Calculated properties

- Sn2SeS3 in P-3m1, neutral Se-on-Sn antisite (next to 4 S and 2 Se), 36-atom cell, from the pure elements: optB88-vdW (remark: doubtful: it includes the strain energy of another functional's geometry) defect formation energy 1.9 eV
- GaAlO3 in R32, neutral F interstitial, 40-atom cell, from the pure elements: RPBE (remark: doubtful: it includes the strain energy of another functional's geometry) defect formation energy 3.5 eV
- hexagonal ordered Hf0.2Zr0.8 in P-6m2, hexagonal, Zr(Hf)^0, 40-atom simulation cell, Hf-rich chemical potentials: PBEsol defect formation energy 0.0 eV
- Bi2Sb2SeSTe4, neutral Te vacancy (site 4 of 4) in a sheet, 20-atom cell, from the pure elements: r²SCAN+D3(BJ) (remark: doubtful: it includes the strain energy of another functional's geometry) defect formation energy 1.5 eV
- tetragonal Zn4GeSiO8 in I-4, tetragonal, Va(O)^0 (next to 1 Si), vs. pure elements, 42 atoms/cell: r2SCAN defect formation energy 5.4 eV
- trigonal Ti2SnCN2 in P3m1, trigonal, Va(N)^0 (next to 6 Ti), vs. pure elements, 24 atoms/cell: PBEsol defect formation energy 3.9 eV
- orthorhombic PdZnAl4 in I222, orthorhombic, Pd(Zn)^0, in-plane strain: -1.2% biaxial, plane: (100), cell size: 24 atoms, μi = μi(pure element): MACE-MPA-0 (machine-learned potential) defect formation energy -1.4 eV
- ZnGeN2 in R3m, neutral Zn vacancy, under -0.8% of biaxial strain in the (0001) plane (on the ordered crystal's own axes), 28-atom cell, from the pure elements: PBE (remark: doubtful: it includes the strain energy of another functional's geometry) defect formation energy 3.5 eV
- rhombohedral CoNiSi4 in R-3m, rhombohedral, Co(Si)^0 (next to 4 Ni), vs. pure elements, 48 atoms/cell: SevenNet-l3i5 (machine-learned potential) defect formation energy -0.2 eV
- trigonal GaAl2As2Sb in P3m1, trigonal, Al(Sb)^0, vs. pure elements, 24 atoms/cell: PBE+D4 (remark: doubtful: it includes the strain energy of another functional's geometry) defect formation energy 2.0 eV
- tetragonal Li3PS2Se2 in P-421m, tetragonal, Li(Se)^0, vs. pure elements, 32 atoms/cell: r2SCAN (remark: doubtful: it includes the strain energy of another functional's geometry) defect formation energy 1.1 eV
- rhombohedral ordered Hf0.5Ti0.5C in R-3m, rhombohedral, H(i)^0, vs. pure elements, 28 atoms/cell: rSCAN (remark: doubtful: it includes the strain energy of another functional's geometry) defect formation energy 0.6 eV
- trigonal ordered Ge0.75Si0.25 in P3m1, trigonal, Ge(Si)^0 (site 1 of 3), 36-atom simulation cell, Ge-rich chemical potentials: PBE (remark: doubtful) defect formation energy 0.1 eV
- tetragonal ordered Sn0.5Si0.5O2 in P-421m, tetragonal, Va(Sn)^0, vs. pure elements, 24 atoms/cell: SevenNet-l3i5 (machine-learned potential) defect formation energy 9.6 eV
- hexagonal CdZn2Se3 in P63mc, hexagonal, Va(Zn)^0 (site 1 of 2), vs. pure elements, 48 atoms/cell: r2SCAN (remark: doubtful) defect formation energy 3.5 eV
- monoclinic ordered W0.75Mo0.25Si2 in P2/m, monoclinic, Va(W)^0 (site 1 of 2), vs. pure elements, 24 atoms/cell: MACE-MPA-0 (machine-learned potential) defect formation energy 3.0 eV